Simulation summary

Compound & Space group & System & Functional & Remark & Surface energy [J/m²] \\
\hline
TiTa6W5 & Immm & (001) surface, 13.6 Å film & EAM (force field) & - & 2.29 \\
LaNbSi$_{3}$(11$\bar{2}$0) & P6$_{3}$/mmc & 6.2 Å film & HSE06 & doubtful: it includes the strain energy of another functional's geometry & 1.70 \\
Co$_{3}$Pt$_{3}$Ni$_{2}$(100) & Immm & 7.3 Å film & HSE06 & doubtful: it includes the strain energy of another functional's geometry & 1.91 \\
UB$_{12}$(001) & Fm$\bar{3}$m & 7.4 Å film & rVV10 & doubtful: it includes the strain energy of another functional's geometry & 4.13 \\
CuAl$_{2}$Se$_{3}$I(010) & Cm & 9.7 Å film & PET-OMat-S+D3(BJ) (machine-learned potential) & - & 0.64 \\
BaSn$_{2}$O$_{3}$(001) & Imma & 5.1 Å film & PBEsol & - & 0.30 \\
roterbärite (CuPdBiSe$_{3}$) & - & (010) slab, 7.9 Å film & optB88-vdW & doubtful: it includes the strain energy of another functional's geometry & 0.61 \\
Mn$_{2}$Ga$_{5}$(100) & P4/mbm & 13.0 Å film & LDA & doubtful: it includes the strain energy of another functional's geometry & 1.59 \\
pyrite-type GeN$_{2}$(110) & Pa$\bar{3}$ & 6.6 Å film & WC & doubtful: it includes the strain energy of another functional's geometry & 2.59 \\
SrLaPd2As2 & P-3m1 & (11-20) surface, 4.3 Å film & r2SCAN & - & 1.13 \\
Y5Sn3 & I4/mcm & (101) surface, 5.4 Å film & PBEsol & - & 1.08 \\
MgNb$_{2}$S$_{4}$(001) & Pnnm & 6.7 Å film & HISS & doubtful: it includes the strain energy of another functional's geometry & 1.58 \\
SrPtIn & P213 & (001) surface, 3.5 Å film & PET-OMat-S (machine-learned potential) & - & 0.66 \\
Sc3Ru2Co & P4/mmm & (110) surface, 8.9 Å film & vdW-DF3-opt1 & doubtful: it includes the strain energy of another functional's geometry & 2.15 \\
BaAu$_{2}$InBi(100) & I$\bar{4}$m2 & 7.0 Å film & PET-OMat-S (machine-learned potential) & - & 0.50 \\
Pt$_{2}$B(010) & Pnnm & 5.6 Å film & vdW-DF3-opt1 & doubtful: it includes the strain energy of another functional's geometry & 2.27 \\
TiAg2 & P6/mmm & (10-11) surface, 4.5 Å film & PET-OMAD-S (machine-learned potential) & - & 1.43 \\
BaCaAu2As2 & P-3m1 & (11-20) surface, 11.1 Å film & HSEsol+SOC & doubtful: it includes the strain energy of another functional's geometry & 0.86 \\
Ca$_{2}$Al$_{3}$(100) & Fdd2 & 5.1 Å film & HSE06 & doubtful: it includes the strain energy of another functional's geometry & 0.87 \\
CrPd3Cu3 & P63/m & (0001) surface, 11.0 Å film & GAM & not the ground state; doubtful: it includes the strain energy of another functional's geometry & 1.08 \\
BiTaO4 & Cm & (010) surface, 3.9 Å film & PET-OMAD-S (machine-learned potential) & - & 0.54 \\
GdMn2Si2 & I4/mmm & (100) surface, 7.7 Å film & PET-OMat-S (machine-learned potential) & - & 1.98 \\
V$_{2}$Ni$_{3}$(100) & Cmcm & 19.0 Å film & r2SCAN & - & 2.75 \\
YPt$_{2}$Al(11$\bar{2}$0) & P6$_{3}$/mmc & 10.8 Å film & GAM & doubtful: it includes the strain energy of another functional's geometry & 1.34 \\